Simulation summary

DFT (PBE) predicts that CuSbOS [R3m] (at 8 GPa) has a lattice constant a of 3.832 Å, a lattice constant c of 15.14 Å, a density of 6.040 g/cm³, a mean distance to the nearest neighbour of 2.223 Å, a shortest distance from S to its first shell of neighbours of 2.234 Å and a longest distance from S to its first shell of neighbours of 2.460 Å.